Calculated properties

* C7H7NO2Te4 in P21/c: PBEsol+D3(BJ) hole mass (harmonic mean over directions) 1.398 m_e